An In atom (with a share of the trapped electrons; neighbours O at 2.11, 2.17 and 2.18 Å; nearest metal In at 2.99 Å; 1.66 Å from the defect) at an O vacancy (charge 0; the missing O was bonded to 4 In; nearest metals In at 1.7 Å, In at 2.4 Å, In at 2.5 Å, In at 2.8 Å and Zn at 3.7 Å) in amorphous oxide of In and Zn in the atomic ratio 2:1 was studied in r²SCAN (remark: such values missed their lab check, which had only other elements; a learned potential made the glass; includes a lasting rearrangement of the glass; the sign means little, as η is near 1), where its quadrupole coupling C_Q of ¹¹⁵In equals -294 MHz and its field-gradient asymmetry η equals 0.90. Within r²SCAN, an In atom (bonded to 5 O; 3.31 Å from the defect) at an O vacancy holding two H (charge 0; as two H on metals; the missing O was bonded to 2 In and 1 Zn; nearest metals Zn at 1.9 Å, In at 2.2 Å, In at 2.4 Å, Zn at 3.2 Å and In at 3.4 Å) in amorphous oxide of In and Zn in the atomic ratio 5:1 (remark: such values missed their lab check, which had only other elements; a learned potential made the glass; the structure isn't a minimum in HSE06; the sign means little, as η is near 1) is found to have a quadrupole coupling C_Q of ¹¹⁵In of -195 MHz and a field-gradient asymmetry η of 0.91. An In atom (bonded to 6 O; 3.89 Å from the defect) at an O vacancy with one H 4.3 Å away (charge -1; as H on metal; the missing O was bonded to 2 In and 1 Ga; the metals nearest to the vacant site are In at 1.8 Å, In at 2.0 Å, In at 2.2 Å, In at 2.3 Å and In at 3.8 Å) in amorphous In-Ga oxide (In:Ga = 2:1) was studied in LAK on r2SCAN geometries (remark: such values missed their lab check, which had only other elements; a learned potential made the glass; it may ionize in a larger cell; metals trap two of the electrons, and in HSE06 such forms are almost never as stable as charge +1), where its quadrupole coupling C_Q of ¹¹⁵In equals -174 MHz. An In atom (bonded to 5 O at 2.03 to 2.27 Å) in In-Ga-Zn oxide (amorphous, 3:1:1 metal atomic ratio) (defect-free, quenched sample 5) was studied in r2SCAN with semicore states (remark: such values missed their lab check, which had only other elements; a learned potential made the glass), where its quadrupole coupling C_Q of ¹¹⁵In equals -238 MHz. Within HSE06 on r2SCAN geometries, an In atom (bonded to 5 O; 3.85 Å from the defect) at an O vacancy (charge 0; the missing O was bonded to 2 In and 1 Zn; nearest metals Zn at 1.6 Å, In at 1.7 Å, In at 1.8 Å, In at 3.3 Å and Zn at 3.6 Å) in amorphous oxide of In and Zn in the atomic ratio 1:2 (remark: such values missed their lab check, which had only other elements; a learned potential made the glass) is found to have a quadrupole coupling C_Q of ¹¹⁵In of 210 MHz. Within r2SCAN with semicore states, an In atom (bonded to 6 O at 2.13 to 2.29 Å) in In-Ga-Zn oxide (amorphous, 3:2:1 metal atomic ratio) (defect-free, quenched sample 5) (remark: such values missed their lab check, which had only other elements; a learned potential made the glass) is found to have a quadrupole coupling C_Q of ¹¹⁵In of -177 MHz. An In atom (bonded to 6 O; 2.79 Å from the defect) at interstitial H (charge +1; as a hydroxyl; nearest metals Ga at 2.6 Å, In at 2.6 Å, In at 2.8 Å, In at 3.0 Å and In at 3.3 Å) in In-Ga-Zn oxide (amorphous, 4:1:1 metal atomic ratio) was studied in HSE06 on r2SCAN geometries (remark: such values missed their lab check, which had only other elements; a learned potential made the glass; the structure isn't a minimum in HSE06; includes a lasting rearrangement of the glass), where its quadrupole coupling C_Q of ¹¹⁵In equals -169 MHz. Within r²SCAN, an In atom (bonded to 6 O; 3.47 Å from the defect) at an O vacancy holding one H (charge -1; as H on metal; the missing O was bonded to 2 In and 1 Ga; nearest metals Ga at 1.9 Å, In at 2.3 Å, In at 2.5 Å, In at 3.6 Å and Ga at 3.7 Å) in amorphous oxide of In and Ga in the atomic ratio 1:1 (remark: such values missed their lab check, which had only other elements; a learned potential made the glass; it may ionize in a larger cell; metals trap two of the electrons, and in HSE06 such forms are almost never as stable as charge +1) is found to have a quadrupole coupling C_Q of ¹¹⁵In of 189 MHz and a field-gradient asymmetry η of 0.64. An In atom (bonded to 6 O; to 5 O without the defect; 3.02 Å from the defect) at interstitial H (charge -1; as a hydroxyl; nearest metals Ga at 2.5 Å, In at 2.7 Å, In at 3.0 Å, Ga at 3.1 Å and Zn at 3.1 Å) in In-Ga-Zn oxide (amorphous, 1:2:1 metal atomic ratio) was studied in r²SCAN (remark: such values missed their lab check, which had only other elements; a learned potential made the glass; it may ionize in a larger cell; metals trap two of the electrons, and in HSE06 such forms are almost never as stable as charge +1), where its quadrupole coupling C_Q of ¹¹⁵In equals -302 MHz and its field-gradient asymmetry η equals 0.88. Within r2SCAN with semicore states, an In atom (bonded to 7 O at 2.07 to 2.44 Å) in amorphous In-Ga-Zn oxide (In:Ga:Zn = 2:1:1) (defect-free, quenched sample 8) (remark: such values missed their lab check, which had only other elements; a learned potential made the glass; the sign means little, as η is near 1) is found to have a quadrupole coupling C_Q of ¹¹⁵In of -267 MHz. An In atom (neighbours O at 2.09, 2.19, 2.21, 2.22 and 2.29 Å; H at 1.87 Å; nearest metal In at 3.02 Å; 1.87 Å from the defect) at an O vacancy with one H 2.6 Å away (charge -1; as H on metal; the missing O was bonded to 4 In; the metals nearest to the vacant site are In at 1.8 Å, In at 2.1 Å, In at 2.3 Å, In at 3.0 Å and In at 3.9 Å) in amorphous In2O3 was studied in HSE06 on r2SCAN geometries (remark: such values missed their lab check, which had only other elements; a learned potential made the glass; it may ionize in a larger cell; metals trap two of the electrons, and in HSE06 such forms are almost never as stable as charge +1), where its quadrupole coupling C_Q of ¹¹⁵In equals 244 MHz and its field-gradient asymmetry η equals 0.12. An In atom (bonded to 5 O; 2.79 Å from the defect) at interstitial H (charge -1; as H on metal; nearest metals In at 1.8 Å, Zn at 2.7 Å, In at 2.8 Å, Zn at 2.9 Å and Zn at 2.9 Å) in amorphous oxide of In and Zn in the atomic ratio 1:5 was studied in r²SCAN (remark: such values missed their lab check, which had only other elements; a learned potential made the glass; usually not the lowest form at this charge; includes a lasting rearrangement of the glass), where its quadrupole coupling C_Q of ¹¹⁵In equals -157 MHz and its field-gradient asymmetry η equals 0.42. Within r²SCAN, an In atom (with a share of the trapped electrons; neighbours O at 2.14, 2.19 and 2.22 Å; nearest metal In at 2.86 Å; 1.79 Å from the defect) at an O vacancy (charge 0; the missing O was bonded to 3 In and 1 Zn; nearest metals In at 1.8 Å, In at 2.0 Å, Zn at 2.5 Å, In at 2.7 Å and In at 3.5 Å) in amorphous In-Zn oxide (In:Zn = 1:3) (remark: such values missed their lab check, which had only other elements; a learned potential made the glass; it may ionize in a larger cell) is found to have a quadrupole coupling C_Q of ¹¹⁵In of -282 MHz and a field-gradient asymmetry η of 0.66. An In atom (bonded to 5 O and 1 H; to 7 O without the defect; 2.06 Å from the defect) at an O vacancy with one H 2.9 Å away (charge -1; as H on metal; the missing O was bonded to 2 In and 2 Ga; the metals nearest to the vacant site are Zn at 0.9 Å, In at 2.2 Å, In at 2.4 Å, Ga at 2.6 Å and Zn at 3.4 Å) in amorphous In-Ga-Zn oxide (In:Ga:Zn = 2:3:1) was studied in LAK on r2SCAN geometries (remark: such values missed their lab check, which had only other elements; a learned potential made the glass; metals trap two of the electrons, and in HSE06 such forms are almost never as stable as charge +1), where its quadrupole coupling C_Q of ¹¹⁵In equals 145 MHz. Within LAK on r2SCAN geometries, an In atom (bonded to 5 O and 1 H; to 6 O without the defect; 2.00 Å from the defect) at an O vacancy holding one H (charge +1; as H on metal; the missing O was bonded to 1 In and 3 Zn; nearest metals Zn at 2.0 Å, In at 2.2 Å, Zn at 2.3 Å, In at 3.0 Å and Zn at 3.1 Å) in amorphous In-Zn oxide (In:Zn = 1:1) (remark: such values missed their lab check, which had only other elements; a learned potential made the glass; includes a lasting rearrangement of the glass) is found to have a quadrupole coupling C_Q of ¹¹⁵In of -131 MHz. An In atom (neighbours O at 2.04, 2.08, 2.18, 2.22 and 2.28 Å; nearest metal Zn at 3.14 Å; 2.27 Å from the defect) at an O vacancy (charge +2; the missing O was bonded to 4 In; nearest metals In at 2.3 Å, In at 2.4 Å, In at 2.5 Å, In at 2.6 Å and Ga at 3.5 Å) in amorphous In-Ga-Zn oxide (In:Ga:Zn = 3:1:2) was studied in HSE06 on r2SCAN geometries (remark: such values missed their lab check, which had only other elements; a learned potential made the glass), where its quadrupole coupling C_Q of ¹¹⁵In equals 332 MHz and its field-gradient asymmetry η equals 0.68. Within HSE06 on r2SCAN geometries, an In atom (bonded to 6 O; 3.81 Å from the defect) at interstitial H (charge -1; as H on metal; nearest metals Ga at 1.8 Å, In at 2.0 Å, In at 2.7 Å, Ga at 3.2 Å and In at 3.4 Å) in amorphous In-Ga oxide (In:Ga = 1:2) (remark: such values missed their lab check, which had only other elements; a learned potential made the glass; usually not the lowest form at this charge) is found to have a quadrupole coupling C_Q of ¹¹⁵In of -98 MHz. An In atom (bonded to 6 O; 3.65 Å from the defect) at an O vacancy (charge 0; the missing O was bonded to 3 Ga; nearest metals Ga at 1.6 Å, Ga at 2.5 Å, Zn at 2.6 Å, Ga at 2.6 Å and Ga at 3.3 Å) in amorphous In-Ga-Zn oxide (In:Ga:Zn = 1:3:2) was studied in r²SCAN (remark: such values missed their lab check, which had only other elements; a learned potential made the glass), where its quadrupole coupling C_Q of ¹¹⁵In equals -183 MHz and its field-gradient asymmetry η equals 0.83. Within r²SCAN, an In atom (bonded to 5 O; 2.55 Å from the defect) at interstitial H (charge +1; as a hydroxyl; nearest metals Zn at 2.4 Å, In at 2.5 Å, In at 2.6 Å, In at 2.7 Å and In at 3.0 Å) in In-Ga-Zn oxide (amorphous, 5:1:6 metal atomic ratio) (remark: such values missed their lab check, which had only other elements; a learned potential made the glass; the structure isn't a minimum in HSE06) is found to have a quadrupole coupling C_Q of ¹¹⁵In of -207 MHz and a field-gradient asymmetry η of 0.89. Within LAK on r2SCAN geometries, an In atom (bonded to 5 O; 3.75 Å from the defect) at an O vacancy with one H 4.2 Å away (charge -1; as H on metal; the missing O was bonded to 4 Zn; the metals nearest to the vacant site are Zn at 1.5 Å, Zn at 1.7 Å, In at 2.1 Å, Zn at 2.7 Å and Zn at 3.3 Å) in In-Ga-Zn oxide (amorphous, 1:1:4 metal atomic ratio) (remark: such values missed their lab check, which had only other elements; a learned potential made the glass; it may ionize in a larger cell; metals trap two of the electrons, and in HSE06 such forms are almost never as stable as charge +1) is found to have a quadrupole coupling C_Q of ¹¹⁵In of 199 MHz. Within LAK on r2SCAN geometries, an In atom (bonded to 5 O at 2.09 to 2.35 Å) in In-Ga-Zn oxide (amorphous, 10:1:1 metal atomic ratio) (defect-free, quenched sample 5) (remark: such values missed their lab check, which had only other elements; a learned potential made the glass) is found to have a quadrupole coupling C_Q of ¹¹⁵In of -246 MHz. Within HSE06 on r2SCAN geometries, an In atom (bonded to 4 O; 3.95 Å from the defect) at an O vacancy (charge +2; the missing O was bonded to 3 In and 1 Ga; nearest metals In at 2.2 Å, In at 2.3 Å, In at 2.5 Å, Ga at 2.6 Å and Ga at 3.1 Å) in amorphous In-Ga-Zn oxide (In:Ga:Zn = 2:1:3) (remark: such values missed their lab check, which had only other elements; a learned potential made the glass) is found to have a quadrupole coupling C_Q of ¹¹⁵In of 291 MHz. Within HSE06 on r2SCAN geometries, an In atom (bonded to 6 O; 2.67 Å from the defect) at interstitial H (charge +1; as a hydroxyl; nearest metals Ga at 2.3 Å, Ga at 2.6 Å, In at 2.7 Å, Zn at 3.0 Å and Ga at 3.2 Å) in amorphous In-Ga-Zn oxide (In:Ga:Zn = 1:4:1) (remark: such values missed their lab check, which had only other elements; a learned potential made the glass) is found to have a quadrupole coupling C_Q of ¹¹⁵In of 165 MHz. Within LAK on r2SCAN geometries, an In atom (bonded to 6 O; 2.65 Å from the defect) at interstitial H (charge +1; as a hydroxyl; nearest metals Zn at 2.4 Å, In at 2.6 Å, In at 2.7 Å, Zn at 2.9 Å and Zn at 3.0 Å) in In-Ga-Zn oxide (amorphous, 1:1:2 metal atomic ratio) (remark: such values missed their lab check, which had only other elements; a learned potential made the glass) is found to have a quadrupole coupling C_Q of ¹¹⁵In of 207 MHz.